First-principles data

Q: What does r²SCAN give for TiMnRuGe [I-4m2]?
A: The plasma energy is 1.26 eV, the rms band velocity at the Fermi level is 1.92 ×10⁵ m/s, the ρ·λ is 65.1 ×10⁻¹⁶ Ω m², the minimum unscreened plasma frequency is 1.22 eV, the largest intraband plasma frequency is 1.29 eV and the ρλ product along the best axis is 64.7 ×10⁻¹⁶ Ω m².

Task: estimate the r²SCAN result for Sc5Ni4Ga [P4/mmm].
Answer: plasma energy 5.13 eV, rms band velocity at the Fermi level 5.09 ×10⁵ m/s, ρ·λ 9.87 ×10⁻¹⁶ Ω m², minimum unscreened plasma frequency 4.51 eV, largest intraband plasma frequency 5.41 eV and ρλ product along the best axis 8.83 ×10⁻¹⁶ Ω m²

Q: What does r²SCAN+rVV10 give for BiGaLa₂ [Cmcm]?
A: The plasma energy is 1.78 eV, the rms band velocity at the Fermi level is 3.03 ×10⁵ m/s, the ρ·λ is 50.7 ×10⁻¹⁶ Ω m², the minimum unscreened plasma frequency is 0.78 eV, the largest intraband plasma frequency is 2.18 eV and the ρλ product along the best axis is 33.7 ×10⁻¹⁶ Ω m².

Q: What does r²SCAN give for Ta₄YC₄ [I4/m]?
A: The plasma energy is 4.19 eV, the rms band velocity at the Fermi level is 6.41 ×10⁵ m/s, the ρ·λ is 18.9 ×10⁻¹⁶ Ω m², the minimum unscreened plasma frequency is 3.25 eV, the largest intraband plasma frequency is 5.62 eV and the ρλ product along the best axis is 11.3 ×10⁻¹⁶ Ω m².

Task: estimate the r²SCAN result for SnTiRu₂ [P4/mmm].
Answer: plasma energy 0.69 eV, rms band velocity at the Fermi level 3.57 ×10⁵ m/s, ρ·λ 435 ×10⁻¹⁶ Ω m², minimum unscreened plasma frequency 0.56 eV, largest intraband plasma frequency 0.75 eV and ρλ product along the best axis 417 ×10⁻¹⁶ Ω m²

Task: estimate the r²SCAN result for AgPd₁₂Ti₃ [P4/mmm].
Answer: plasma energy 3.50 eV, rms band velocity at the Fermi level 4.04 ×10⁵ m/s, ρ·λ 19.0 ×10⁻¹⁶ Ω m², minimum unscreened plasma frequency 2.38 eV, largest intraband plasma frequency 3.94 eV and ρλ product along the best axis 16.0 ×10⁻¹⁶ Ω m²

Task: estimate the r²SCAN result for In₃ZnZr₁₂ [P4/mmm].
Answer: plasma energy 3.23 eV, rms band velocity at the Fermi level 3.17 ×10⁵ m/s, ρ·λ 15.8 ×10⁻¹⁶ Ω m², minimum unscreened plasma frequency 3.22 eV, largest intraband plasma frequency 3.26 eV and ρλ product along the best axis 15.8 ×10⁻¹⁶ Ω m²

Task: estimate the r²SCAN+rVV10 result for Bi₅SnCa₂ [Cmmm].
Answer: plasma energy 6.26 eV, rms band velocity at the Fermi level 9.10 ×10⁵ m/s, ρ·λ 12.6 ×10⁻¹⁶ Ω m², minimum unscreened plasma frequency 6.20 eV, largest intraband plasma frequency 6.36 eV and ρλ product along the best axis 12.5 ×10⁻¹⁶ Ω m²

Q: What does r²SCAN give for Fe₂Lu [P6₃/mmc]?
A: The plasma energy is 2.82 eV, the rms band velocity at the Fermi level is 2.21 ×10⁵ m/s, the ρ·λ is 17.9 ×10⁻¹⁶ Ω m², the minimum unscreened plasma frequency is 2.62 eV, the largest intraband plasma frequency is 2.91 eV and the ρλ product along the best axis is 16.4 ×10⁻¹⁶ Ω m².

Q: What does r²SCAN+rVV10 give for HfY₃Sb₄ [P2/c]?
A: The plasma energy is 3.60 eV, the rms band velocity at the Fermi level is 7.28 ×10⁵ m/s, the ρ·λ is 27.9 ×10⁻¹⁶ Ω m², the minimum unscreened plasma frequency is 3.52 eV, the largest intraband plasma frequency is 3.70 eV and the ρλ product along the best axis is 26.8 ×10⁻¹⁶ Ω m².

Task: estimate the r²SCAN result for Ta4MnSi [P4/mcc].
Answer: plasma energy 1.98 eV, rms band velocity at the Fermi level 1.80 ×10⁵ m/s, ρ·λ 24.6 ×10⁻¹⁶ Ω m², minimum unscreened plasma frequency 1.90 eV, largest intraband plasma frequency 2.13 eV and ρλ product along the best axis 24.2 ×10⁻¹⁶ Ω m²

Task: estimate the r²SCAN+rVV10 result for Ba2MgIn2Bi4 [C2/m].
Answer: plasma energy 3.45 eV, rms band velocity at the Fermi level 7.78 ×10⁵ m/s, ρ·λ 35.8 ×10⁻¹⁶ Ω m², minimum unscreened plasma frequency 1.10 eV, largest intraband plasma frequency 4.21 eV and ρλ product along the best axis 22.5 ×10⁻¹⁶ Ω m²

Q: What does r²SCAN give for Nb₂TiB₄ [Immm]?
A: The plasma energy is 4.25 eV, the rms band velocity at the Fermi level is 6.25 ×10⁵ m/s, the ρ·λ is 18.2 ×10⁻¹⁶ Ω m², the minimum unscreened plasma frequency is 4.11 eV, the largest intraband plasma frequency is 4.49 eV and the ρλ product along the best axis is 16.1 ×10⁻¹⁶ Ω m².

Q: What does r²SCAN give for U2N2S [P-3m1]?
A: The plasma energy is 1.04 eV, the rms band velocity at the Fermi level is 0.92 ×10⁵ m/s, the ρ·λ is 46.1 ×10⁻¹⁶ Ω m², the minimum unscreened plasma frequency is 0.25 eV, the largest intraband plasma frequency is 1.26 eV and the ρλ product along the best axis is 31.5 ×10⁻¹⁶ Ω m².

Q: What does r²SCAN give for PbMo6Se8 [R-3]?
A: The plasma energy is 1.24 eV, the rms band velocity at the Fermi level is 1.77 ×10⁵ m/s, the ρ·λ is 60.9 ×10⁻¹⁶ Ω m², the minimum unscreened plasma frequency is 1.14 eV, the largest intraband plasma frequency is 1.42 eV and the ρλ product along the best axis is 48.8 ×10⁻¹⁶ Ω m².

Q: What does r²SCAN+rVV10 give for TaTi₂Te₆ [C2/m]?
A: The plasma energy is 3.03 eV, the rms band velocity at the Fermi level is 4.46 ×10⁵ m/s, the ρ·λ is 25.2 ×10⁻¹⁶ Ω m², the minimum unscreened plasma frequency is 1.20 eV, the largest intraband plasma frequency is 3.84 eV and the ρλ product along the best axis is 16.0 ×10⁻¹⁶ Ω m².

Q: What does r²SCAN give for GaCu₈Ca₃ [R3m]?
A: The plasma energy is 3.56 eV, the rms band velocity at the Fermi level is 4.20 ×10⁵ m/s, the ρ·λ is 18.6 ×10⁻¹⁶ Ω m², the minimum unscreened plasma frequency is 3.35 eV, the largest intraband plasma frequency is 3.94 eV and the ρλ product along the best axis is 17.0 ×10⁻¹⁶ Ω m².

Task: estimate the r²SCAN result for GaAu₂Cu₂ [C2/c].
Answer: plasma energy 6.49 eV, rms band velocity at the Fermi level 9.36 ×10⁵ m/s, ρ·λ 11.7 ×10⁻¹⁶ Ω m², minimum unscreened plasma frequency 6.02 eV, largest intraband plasma frequency 7.22 eV and ρλ product along the best axis 9.92 ×10⁻¹⁶ Ω m²

Task: estimate the r²SCAN result for Hf2Pd2Ge [P4/mbm].
Answer: plasma energy 4.03 eV, rms band velocity at the Fermi level 5.71 ×10⁵ m/s, ρ·λ 17.6 ×10⁻¹⁶ Ω m², minimum unscreened plasma frequency 2.66 eV, largest intraband plasma frequency 5.89 eV and ρλ product along the best axis 8.44 ×10⁻¹⁶ Ω m²

Q: What does r²SCAN give for RuZrSrO₆ [P3̄1c]?
A: The plasma energy is 0.77 eV, the rms band velocity at the Fermi level is 0.78 ×10⁵ m/s, the ρ·λ is 69.1 ×10⁻¹⁶ Ω m², the minimum unscreened plasma frequency is 0.67 eV, the largest intraband plasma frequency is 0.93 eV and the ρλ product along the best axis is 46.9 ×10⁻¹⁶ Ω m².

Task: estimate the r²SCAN result for PdAu2Ga8 [C2/m].
Answer: plasma energy 6.67 eV, rms band velocity at the Fermi level 9.82 ×10⁵ m/s, ρ·λ 11.5 ×10⁻¹⁶ Ω m², minimum unscreened plasma frequency 5.98 eV, largest intraband plasma frequency 7.05 eV and ρλ product along the best axis 10.5 ×10⁻¹⁶ Ω m²

Q: What does r²SCAN give for Ca4Cu3Ga [Pmm2]?
A: The plasma energy is 3.79 eV, the rms band velocity at the Fermi level is 4.64 ×10⁵ m/s, the ρ·λ is 17.4 ×10⁻¹⁶ Ω m², the minimum unscreened plasma frequency is 2.90 eV, the largest intraband plasma frequency is 4.53 eV and the ρλ product along the best axis is 12.9 ×10⁻¹⁶ Ω m².

Task: estimate the r²SCAN result for AuTi₄Si₄ [C2/m].
Answer: plasma energy 2.76 eV, rms band velocity at the Fermi level 3.10 ×10⁵ m/s, ρ·λ 21.8 ×10⁻¹⁶ Ω m², minimum unscreened plasma frequency 2.50 eV, largest intraband plasma frequency 3.13 eV and ρλ product along the best axis 17.6 ×10⁻¹⁶ Ω m²

Task: estimate the r²SCAN result for CuNiLa₂ [Amm2].
Answer: plasma energy 3.87 eV, rms band velocity at the Fermi level 3.74 ×10⁵ m/s, ρ·λ 13.2 ×10⁻¹⁶ Ω m², minimum unscreened plasma frequency 3.41 eV, largest intraband plasma frequency 4.40 eV and ρλ product along the best axis 10.2 ×10⁻¹⁶ Ω m²

Task: estimate the r²SCAN result for AlNi₈ [I4/mmm].
Answer: plasma energy 5.40 eV, rms band velocity at the Fermi level 3.77 ×10⁵ m/s, ρ·λ 7.95 ×10⁻¹⁶ Ω m², minimum unscreened plasma frequency 5.39 eV, largest intraband plasma frequency 5.40 eV and ρλ product along the best axis 7.57 ×10⁻¹⁶ Ω m²

Task: estimate the r²SCAN result for PdIr₅ [Cmmm].
Answer: plasma energy 7.08 eV, rms band velocity at the Fermi level 5.17 ×10⁵ m/s, ρ·λ 5.50 ×10⁻¹⁶ Ω m², minimum unscreened plasma frequency 6.04 eV, largest intraband plasma frequency 7.76 eV and ρλ product along the best axis 4.73 ×10⁻¹⁶ Ω m²

Task: estimate the r²SCAN result for TiLa₃N₄ [Pmn2₁].
Answer: plasma energy 1.30 eV, rms band velocity at the Fermi level 2.47 ×10⁵ m/s, ρ·λ 81.2 ×10⁻¹⁶ Ω m², minimum unscreened plasma frequency 1.10 eV, largest intraband plasma frequency 1.58 eV and ρλ product along the best axis 57.7 ×10⁻¹⁶ Ω m²

Q: What does r²SCAN give for RhSc₂B₆ [Pbam]?
A: The plasma energy is 2.41 eV, the rms band velocity at the Fermi level is 2.56 ×10⁵ m/s, the ρ·λ is 24.2 ×10⁻¹⁶ Ω m², the minimum unscreened plasma frequency is 2.33 eV, the largest intraband plasma frequency is 2.54 eV and the ρλ product along the best axis is 22.6 ×10⁻¹⁶ Ω m².

Task: estimate the r²SCAN result for Al₈Cu₄Lu [I4/mmm].
Answer: plasma energy 4.49 eV, rms band velocity at the Fermi level 6.67 ×10⁵ m/s, ρ·λ 17.2 ×10⁻¹⁶ Ω m², minimum unscreened plasma frequency 4.43 eV, largest intraband plasma frequency 4.61 eV and ρλ product along the best axis 15.9 ×10⁻¹⁶ Ω m²

Task: estimate the r²SCAN result for Bi₄Rh₆Mg [P6̄m2].
Answer: plasma energy 2.66 eV, rms band velocity at the Fermi level 3.02 ×10⁵ m/s, ρ·λ 23.1 ×10⁻¹⁶ Ω m², minimum unscreened plasma frequency 2.57 eV, largest intraband plasma frequency 2.84 eV and ρλ product along the best axis 20.6 ×10⁻¹⁶ Ω m²

Task: estimate the r²SCAN result for PtCa₂Ba [Cmcm].
Answer: plasma energy 2.28 eV, rms band velocity at the Fermi level 3.70 ×10⁵ m/s, ρ·λ 37.4 ×10⁻¹⁶ Ω m², minimum unscreened plasma frequency 2.04 eV, largest intraband plasma frequency 2.50 eV and ρλ product along the best axis 30.5 ×10⁻¹⁶ Ω m²

Q: What does r²SCAN give for RhW₃Nb₄ [Pmmm]?
A: The plasma energy is 4.99 eV, the rms band velocity at the Fermi level is 4.94 ×10⁵ m/s, the ρ·λ is 11.1 ×10⁻¹⁶ Ω m², the minimum unscreened plasma frequency is 4.79 eV, the largest intraband plasma frequency is 5.32 eV and the ρλ product along the best axis is 10.0 ×10⁻¹⁶ Ω m².